Calculated properties

Formula  Symmetry  System  Method  WF [eV]
HfZrMo  I4mm  (100) surface plane, 8.4 Å film  DFT-PBEsol  3.43
Ca2W2N5  C2/m  (001) surface plane, 11.4 Å film  r2SCAN+D3(BJ)  2.72
TaNi  P4/nmm  (001) surface plane, 17.3 Å film  TM  4.58
Bi3Sb2Te2  C2/m  (110) surface plane, 8.5 Å film  DFT-PBEsol  4.66
Sc5In2Al  I4/mmm  (100) surface plane, 11.1 Å film  HISS  3.70
TaNbNi  Fddd  (010) surface plane, 8.4 Å film  DFT (r2SCAN)  4.26
Sc4RhCu2Ga  R-3m  (10-10) surface plane, 4.0 Å film  r2SCAN+D3(BJ)  3.25
SrIr2As2  I4/mmm  (100) surface plane, 8.1 Å film  r2SCAN+SOC  3.83
Hf3Si  Pm-3m  (111) surface plane, 9.7 Å film  DFT-PBEsol  4.30
La3Rh2In3  C2/m  (010) surface, 7.2 Å film  HSEsol  3.39
Hf5MoFe4  P4/mmm  (110) surface plane, 4.4 Å film  DFT-PBEsol  4.02
Pt2Ag5  C2/m  (100) surface plane, 8.9 Å film  DFT (LDA)  5.35
ScIrGa2  -  (110)-cut slab, about 8 Å thick (on the ordered crystal's own axes), with Y for the outermost Sc  DFT (r2SCAN)  2.96
NbMo2  I4/mmm  (110) surface, 6.7 Å film  DFT-PBEsol  4.68
Au5Ag6Sn  Immm  (001) surface plane, 18.4 Å film  HSE12s  4.41
Ta5W4Pd  P4/mmm  (110) surface plane, 9.1 Å film  r2SCAN+SOC  4.76